* Ca3LaCo8P8 (space group P4/mmm): r²SCAN N(E_F) 0.50 per eV per atom
* Mn1 Ni14 Sb1 (space group P4/mmm): r²SCAN DOS at the Fermi level (SOC included) 1.16 per eV per atom
* K1 Na1 O3 Rh1 (space group C2/m): r²SCAN spontaneous magnetization 0.16 T, spin polarisation P(E_F) -100 %
* ScMoN2 (space group R-3m): HSE largest sphere-integrated Mo moment magnitude 0.88 μB